Simulation summary

transition-state theory on r²SCAN+rVV10 run on W (110), bare, reaction HfCp(OMe)3 → Hf(C5H5)(OMe)2* + OMe* (HfCp(OMe)3 = (cyclopentadienyl)trimethoxohafnium) at a full inhibitor layer of butanethiol (bound by BuSH → C4H9S* + ½ H2; 6.1 per nm²), less one molecule per cell,, 1.48 nm² slab cell, gas phase at 10 Pa (remark: not checked against measurements; from a constrained structure, not a true saddle; the inhibitors move aside, over an unknown barrier; the reference layer relaxed to a lower form; with estimated vibrations) finished: base-10 logarithm of the Arrhenius A factor for reaction from the adsorbed precursor state in s⁻¹ at 250 °C = 8.2, log k (base 10, k in s⁻¹) for the surface reaction from the adsorbed state at 250 °C = -27.4
transition-state theory on rev-vdW-DF2//r²SCAN+rVV10 run on a-HfO2 (6.7 OH nm⁻²) bearing O-Ru(cymene)(chd·H)* from O-H* + Ru(cymene)(chd) → O-Ru(cymene)(chd·H)*, reaction Ru(cymene)(chd·H)* + H2 → Ru(chd·H)(H2)* + cymene (with the co-reactant's H-H bond parted), 1.19 nm² slab cell, gas phase at 10 Pa (remark: not checked against measurements; a lower path may exist; a structure isn't fully relaxed; crowded by its periodic images; one patch of a glass that a learned potential made; the saddle may be that of another motion; with estimated vibrations) finished: log10(net TOF / s⁻¹) at 150 °C, without competing reactions = -11.5, log10(net TOF / s⁻¹) at 250 °C, without competing reactions = -8.5, log10(net TOF / s⁻¹) at 350 °C, without competing reactions = -6.5, log10(net TOF / s⁻¹) at 450 °C, without competing reactions = -5.0
transition-state theory on rev-vdW-DF2//r²SCAN+rVV10 run on amorphous SiO2 with 4.1 OH per nm², reaction O-H* + Ru(EtCp)2 → O-Ru(EtCp)* + EtCpH (Ru(EtCp)2 = bis(ethylcyclopentadienyl)ruthenium) at a full inhibitor layer of phenylphosphonic acid (bound by PhPO3H2 + OH* → PC6H6O3* + H2O; 3.4 per nm²), 1.45 nm² cell, gas at 10 Pa (remark: not checked against measurements; a structure isn't fully relaxed; from a constrained structure, not a true saddle; one patch of a glass that a learned potential made; the final products' energy is unknown; the slab has a lower form; with estimated vibrations) finished: log10(net TOF / s⁻¹) at 150 °C, without competing reactions = -118.1, log10(net TOF / s⁻¹) at 250 °C, without competing reactions = -96.2, log10(net TOF / s⁻¹) at 350 °C, without competing reactions = -81.2
transition-state theory on optB88-vdW//r²SCAN+rVV10 run on Cu (111), bare, reaction [C12H28NSi]* + HfCp(NMe2)3 → NMe2* + [C12H28NSi]Hf(C5H5)(NMe2)2* (HfCp(NMe2)3 = (cyclopentadienyl)tris(dimethylamido)hafnium) at a full inhibitor layer of (dimethylamino)dimethyl(octyl)silane (bound by SiMe2(nOct)(NMe2) → SiC12H28N* + ½ H2; 1.3 per nm²), 1.48 nm² slab cell, gas phase at 10 Pa (remark: not checked against measurements; the product can fall back, so it assumes a further step that takes 1 s; with estimated vibrations) finished: log10(net TOF / s⁻¹) at 150 °C, without competing reactions = -20.4, log10(net TOF / s⁻¹) at 250 °C, without competing reactions = -18.7, log10(net TOF / s⁻¹) at 350 °C, without competing reactions = -18.2
r²SCAN+rVV10 run on bare TiN(100) surface, tricarbonyl(1,3-cyclohexadiene)ruthenium adsorbed on a full inhibitor layer of ethanol (bound by EtOH → C2H5O* + ½ H2; 6.7 per nm²), less one molecule per cell,, 1.78 nm² supercell (remark: not checked against measurements) finished: E_ads of the molecule (negative = bound) = -0.71 eV
rev-vdW-DF2//r²SCAN+rVV10 run on Ru (0001), bare, reaction TiBr4 → TiBr4* (between the inhibitors) at a full inhibitor layer of (dimethylamino)trimethylsilane (bound by SiMe3(NMe2) → SiC5H14N* + ½ H2; 1.9 per nm²), 1.57 nm² supercell (remark: not checked against measurements; the inhibitors move aside, over an unknown barrier; the top may be a constrained point on the way into the layer) finished: TS energy relative to separated reactants = -0.54 eV
transition-state theory on ωB97M-V//r²SCAN+rVV10 run on Si(100)-(2×1), with one H on each dimer atom, carrying the product of Mo(MeCp)(CO)2(NO) → Mo(MeCp)(CO)(NO)* + CO, reaction MoH(MeCp)(CO)(NO)* + H2 → MoH2(CO)(NO)* + MeCpH, 1.18 nm² slab cell, gas phase at 10 Pa (remark: not checked against measurements; other bonds change too) finished: Arrhenius activation energy for desorption of the gaseous product at 250 °C = 1.69 eV, log10 k_des (k_des in s⁻¹) for the gaseous product at 250 °C = 1.8